r²SCAN run on monoclinic HfO2 in P21/c, Co on Hf's site, net spin 3 μB at charge +2 and 2 μB at charge +1, in a metastable form at charge +2 (remark: the same atoms are lower as another defect; the spin is unsure; one charge would lose its carrier to a band; the host also self-traps holes; such energies were too low in their lab check) finished: vertical photoionisation energy for hole release from charge state +2 = 0.45 eV